K2CdSiTe4 (I-42m), +1.2% shear strain between [110] and [001]
functional: PET-MAD-S 1.6 (machine-learned potential)
strain energy per atom: 0.115 meV atom⁻¹
shearing stress: 0.105 GPa

Sc2O2Se (P-3m1), -2% uniaxial strain along [0001]
functional: r2SCAN meta-GGA
strain energy per atom: 3.641 meV atom⁻¹
stress along the uniaxial loading direction (positive for tension): -3.942 GPa